Calculated properties

With r²SCAN, we obtain for Ca2MgTaO6 (space group P2_1/c, monoclinic) a formation energy of -3.00 eV atom⁻¹.
With r2SCAN+rVV10, we obtain for CsK2Cu2Cl7 (space group I4/mmm) a formation energy of -1.57 eV atom⁻¹.
With r2SCAN+rVV10, we obtain for C9H6N2OS2 (space group P-1) a formation energy of -0.06 eV atom⁻¹.
With r²SCAN, we obtain for La3Y2Au3 (space group Immm, orthorhombic) a formation energy of -0.64 eV atom⁻¹.
With r²SCAN, we obtain for Ti4PtBi2 (space group I4/mcm, tetragonal) a formation energy of -0.48 eV atom⁻¹.
With r²SCAN, we obtain for NbCo4Ga (space group F-43m, cubic) a formation energy of -0.06 eV atom⁻¹.
Calculations on BiNiNpO6 (space group P-31c) with r2SCAN+U yield a formation energy of -2.02 eV atom⁻¹.
With r2SCAN+rVV10, we obtain for LaYO2I2 (space group P4mm, tetragonal) a formation energy of -3.05 eV atom⁻¹.
With r2SCAN+rVV10, we obtain for PtBi4 (space group I4_1/a, tetragonal) a formation energy of -0.05 eV atom⁻¹.
With r²SCAN, we obtain for LiP (space group P2_12_12_1, orthorhombic) a formation energy of -0.60 eV atom⁻¹.
With r2SCAN+rVV10, we obtain for CsNb4Br11 (space group Pmma, orthorhombic) a formation energy of -1.23 eV atom⁻¹.
Calculations on LuVF6 (space group C2/m, monoclinic) with r2SCAN+U yield a formation energy of -3.76 eV atom⁻¹.
With r²SCAN, we obtain for Fe2Ni9Sb (space group P4/mmm, tetragonal) a formation energy of -0.10 eV atom⁻¹.
Calculations on Ti4FeZn (space group P4/mmm, tetragonal) with r²SCAN yield a formation energy of -0.15 eV atom⁻¹.
Calculations on CeMnIrO6 (space group P-31c, trigonal) with r2SCAN+U yield a formation energy of -1.98 eV atom⁻¹.
Calculations on ordered MnFeCoGa0.5Al0.5 (space group P-4m2, tetragonal) with r²SCAN yield a formation energy of -0.12 eV atom⁻¹.
With r²SCAN, we obtain for La3PtCu (space group C2/m, monoclinic) a formation energy of -0.55 eV atom⁻¹.
With r²SCAN, we obtain for V2Ni5Ir (space group Pbam, orthorhombic) a formation energy of -0.25 eV atom⁻¹.
With r²SCAN, we obtain for Ba2Mg16Zn (space group R3m, rhombohedral) a formation energy of -0.06 eV atom⁻¹.
Calculations on YbFePoO6 (space group P-31c, trigonal) with r2SCAN+U yield a formation energy of -1.80 eV atom⁻¹.
Calculations on AgGe2Te3 (space group Immm) with r2SCAN+rVV10 yield a formation energy of -0.04 eV atom⁻¹.
With r²SCAN, we obtain for Sc2Ta3Ge4 (space group P2_1/c, monoclinic) a formation energy of -0.69 eV atom⁻¹.
With r2SCAN+U, we obtain for MnCrTeO6 (space group C2/c, monoclinic) a formation energy of -1.71 eV atom⁻¹.
Calculations on Ca3In2Sn4 (space group C2/m) with r²SCAN yield a formation energy of -0.49 eV atom⁻¹.
Calculations on EuMgCdAs2 (space group P3m1, trigonal) with r²SCAN yield a formation energy of -0.97 eV atom⁻¹.
Calculations on Sc5Ni2Ga5 (space group C2/m, monoclinic) with r²SCAN yield a formation energy of -0.65 eV atom⁻¹.
With r²SCAN, we obtain for BaSr2Ca9 (space group P4/mmm, tetragonal) a formation energy of 0.02 eV atom⁻¹.
Calculations on FeNiPt (space group Amm2, orthorhombic) with r²SCAN yield a formation energy of -0.24 eV atom⁻¹.
With r²SCAN, we obtain for Ca2Pd2Si (space group C2/c, monoclinic) a formation energy of -0.80 eV atom⁻¹.
With r²SCAN, we obtain for Y2AgIn2 (space group C2/m, monoclinic) a formation energy of -0.53 eV atom⁻¹.
With r²SCAN, we obtain for LaSe2F (space group Imma) a formation energy of -2.43 eV atom⁻¹.
With r²SCAN, we obtain for LaCoRhP2 (space group I-4m2, tetragonal) a formation energy of -1.08 eV atom⁻¹.